DFT results

Within LC-ωPBE-D3(BJ)/SMD//B3LYP-D4 with no outer waters and a literature proton hydration energy, the reaction [NbO(C2O4)(OH)(H2O)2](aq) ⇌ [NbO(C2O4)(OH)2(H2O)]⁻(aq) + H⁺(aq) (ligand, in any protonation state: oxalate) (remark: the same calculation in ωB97M-V/SMD missed its lab check; the method's mean absolute error on like measurements is 4.1 log units) is found to have an acid ionization constant (pK_a) at 25 °C of -1.8.

Within r²SCAN-D4/SMD//B3LYP-D4 with no outer waters and a literature proton hydration energy, the aqueous equilibrium [BiCl2(H2O)6]⁺ ⇌ [BiCl2(OH)(H2O)2] + 3 H2O + H⁺ (remark: the same calculation in ωB97M-V/SMD missed its lab check; the method's mean absolute error on like measurements is 4.0 log units) is found to have an acid ionization constant (pK_a) at 25 °C of -1.0.

Within ωB97M-V/SMD//B3LYP-D4 with 12 explicit outer waters plus a DLPNO-CCSD(T) correction found without them, the aqueous equilibrium [TeOF4(OH)]⁻ ⇌ [TeO2F4]²⁻ + H⁺ (remark: the same calculation in ωB97M-V/SMD missed its lab check; the method's mean absolute error on like measurements is 1.9 log units) is found to have an acid ionization constant (pK_a) at 25 °C of 5.7.

the aqueous equilibrium HSO3⁻ ⇌ SO3²⁻ + H⁺ (ligand, in any protonation state: sulfite) was studied in ωB97M-V/C-PCM//B3LYP-D4 with no outer waters and a literature proton hydration energy (remark: the same calculation in ωB97M-V/SMD missed its lab check), where its acid ionization constant (pK_a) at 25 °C equals 17.7.

Within r²SCAN-D4/SMD//B3LYP-D4 with 12 explicit outer waters, the acid–base equilibrium [In(C2H3N3)(H2O)5]³⁺ ⇌ H⁺ + [In(C2H3N3)(OH)(H2O)4]²⁺ in aqueous medium (ligand, in any protonation state: 1,2,4-triazole) (remark: the same calculation in ωB97M-V/SMD missed its lab check; the method's mean absolute error on like measurements is 2.6 log units; a structure keeps a stray imaginary mode) is found to have an acid ionization constant (pK_a) at 25 °C of 3.1.

the reaction [Ta(HPO4)(OH)3(H2O)2](aq) ⇌ [Ta(HPO4)(OH)4(H2O)]⁻(aq) + H⁺(aq) (ligand, in any protonation state: phosphate) was studied in ωB97M-V/SMD//B3LYP-D4 with no outer waters and a literature proton hydration energy (remark: this method missed its lab check; the method's mean absolute error on like measurements is 4.1 log units), where its acid ionization constant (pK_a) at 25 °C equals -0.3 and its standard free energy of reaction (ΔG°_r, 25 °C) equals -1.8 kJ mol⁻¹.

Within r²SCAN-D4/SMD//B3LYP-D4 with no outer waters and a literature proton hydration energy, the reaction [Zr(OH)4(H2O)2](aq) ⇌ [Zr(OH)5(H2O)]⁻(aq) + H⁺(aq) (remark: the same calculation in ωB97M-V/SMD missed its lab check; the method's mean absolute error on like measurements is 4.0 log units) is found to have an acid ionization constant (pK_a) at 25 °C of 10.6.

Within ωB97M-V/SMD//B3LYP-D4 with no outer waters and a literature proton hydration energy, the loss of H⁺ from [RuO(H2O)5]²⁺ to form [Ru(OH)3(H2O)3]⁺ in aqueous solution (remark: this method missed its lab check; the method's mean absolute error on like measurements is 4.1 log units) is found to have an acid ionization constant (pK_a) at 25 °C of -3.7 and a standard free energy of reaction (ΔG°_r, 25 °C) of -21.2 kJ mol⁻¹.

Within LC-ωPBE-D3(BJ)/SMD//B3LYP-D4 with no outer waters and a literature proton hydration energy, the aqueous equilibrium [SiO(OH)3]⁻ ⇌ [SiO2(OH)2]²⁻ + H⁺ (remark: the same calculation in ωB97M-V/SMD missed its lab check; the method's mean absolute error on like measurements is 4.1 log units) is found to have an acid ionization constant (pK_a) at 25 °C of 25.0.

the aqueous-phase deprotonation reaction C3H4NS⁺ → C3H3NS + H⁺ (ligand, in any protonation state: thiazole) was studied in PBE0-D3(BJ)/SMD//B3LYP-D4 with no outer waters and a literature proton hydration energy (remark: the same calculation in ωB97M-V/SMD missed its lab check; the method's mean absolute error on like measurements is 3.8 log units), where its acid ionization constant (pK_a) at 25 °C equals 0.9.

the reaction [AsO2(HO2)(OH)]⁻(aq) ⇌ [AsO3(HO2)]²⁻(aq) + H⁺(aq) (ligand, in any protonation state: peroxide) was studied in PBE0-D3(BJ)/SMD//B3LYP-D4 with 12 explicit outer waters (remark: the same calculation in ωB97M-V/SMD missed its lab check; the method's mean absolute error on like measurements is 2.2 log units), where its acid ionization constant (pK_a) at 25 °C equals 6.5.

Within r²SCAN-D4/SMD//B3LYP-D4 with no outer waters and a literature proton hydration energy, the aqueous equilibrium [Ce(OH)(H2O)7]³⁺ ⇌ [CeO(H2O)6]²⁺ + H2O + H⁺ (remark: the same calculation in ωB97M-V/SMD missed its lab check; the method's mean absolute error on like measurements is 4.0 log units) is found to have an acid ionization constant (pK_a) at 25 °C of -1.5.

Within DLPNO-CCSD(T)/CBS//B3LYP-D4 plus ωB97M-V/SMD solvation with no outer waters and a literature proton hydration energy, the solution-phase ionization [TeOF5]⁻ + H2O ⇄ [TeOF5(OH)]²⁻ + H⁺ (solvent: water) (remark: the same calculation in ωB97M-V/SMD missed its lab check; the method's mean absolute error on like measurements is 4.4 log units) is found to have an acid ionization constant (pK_a) at 25 °C of 19.6.

H⁺ release in aqueous medium ([Sb(C3H2O4)(OH)(H2O)] + H2O ⇄ [Sb(C3H2O4)(OH)2(H2O)]⁻ + H⁺) (ligand, in any protonation state: malonate) was studied in ωB97M-V/C-PCM//B3LYP-D4 with no outer waters and a literature proton hydration energy (remark: the same calculation in ωB97M-V/SMD missed its lab check), where its acid ionization constant (pK_a) at 25 °C equals 3.7.

Within r²SCAN-D4/SMD//B3LYP-D4 with 12 explicit outer waters, the protolysis of C5H8NO4⁻ in water (C5H8NO4⁻ ⇌ C5H7NO4²⁻ + H⁺) (ligand, in any protonation state: L-glutamate) (remark: the method's mean absolute error on like measurements is 2.0 log units) is found to have an acid ionization constant (pK_a) at 25 °C of 9.3.

Within r²SCAN-D4/SMD//B3LYP-D4 with no outer waters and a literature proton hydration energy, the dissociation C5H8O2 ⇌ C5H7O2⁻ + H⁺ in water (ligand, in any protonation state: acetylacetonate) (remark: the same calculation in ωB97M-V/SMD missed its lab check; the method's mean absolute error on like measurements is 3.4 log units) is found to have an acid ionization constant (pK_a) at 25 °C of 11.2.